DFT results

According to PBEsol on r2SCAN+rVV10 geometries, a free-standing (011) slab of polar orthorhombic (Pca21) ZrO<sub>2</sub> with 8 cation layers (bulk P along [001], NH-substituted surfaces (3 O replaced per 38 Å² on each)) (remark: not checked against measurements; it may have no barrier to the lower form; sensitive to the arrangement of H; only metastable) has a vacuum level offset ΔE<sub>vac</sub> (positive polar face minus negative polar face) of -0.93 eV.
At the r2SCAN+rVV10 level, a free-standing (001) slab of polar orthorhombic (Pca21) HfO<sub>2</sub> with 6 cation layers (polarization along c, 1 Cl⁻ adsorbed on the positive surface and 1 H⁺ on the negative surface per 26 Å² cell) (remark: not checked against measurements; sensitive to the arrangement of H) shows a vacuum level offset ΔE<sub>vac</sub> (positive polar face minus negative polar face) of 0.38 eV.